DFT results

[PET-OMat-S (machine-learned potential)] ordered In0.25Ga0.75P0.5Sb0.5 (Pm): volume = 27 Å³ per atom
[r²SCAN] RbKTl2Br2Cl2 (P2/m): volume = 36 Å³ per atom
[LAK] Ta2WAl (P4/mmm): volume = 17 Å³ per atom
[MACE-MPA-0 (machine-learned potential)] AgLiCdO2 (P3m1): volume = 14 Å³ per atom
[r²SCAN] V2Ru2Co3Pt (Fmmm): volume = 12 Å³ per atom
[PBEsol] Zr2FeRh (P4/mmm): volume = 16 Å³ per atom
[LDA] BaRh2GaAs (I4mm), biaxial ε∥ = +1%, (100) plane: volume = 20 Å³ per atom
[r²SCAN] Sr3TiAl2O9 (P-3m1), biaxial ε∥ = -0.5%, (0001) plane: volume = 11 Å³ per atom
[optB88-vdW] HfIr2Pt (Cmmm): volume = 16 Å³ per atom
[HSE06] Si5C3Ge2 (I-4m2): volume = 14 Å³ per atom
[r2SCAN+rVV10] ordered Sn0.5Si0.5STe (P2_1): volume = 32 Å³ per atom
[AM05] ordered In0.5Ga0.5AlO3 (R3m): volume = 10 Å³ per atom
[HISS] Cs2GeCl5Br (I4mm): volume = 32 Å³ per atom
[HISS] BeHgGeS4 (I-4): volume = 21 Å³ per atom
[SevenNet-l3i5 (machine-learned potential)] TaNi2Cu (I-4m2): volume = 13 Å³ per atom
[Stillinger-Weber (force field)] ordered Hg0.25Zn0.75Se0.25Te0.25S0.5 (Pmm2): volume = 24 Å³ per atom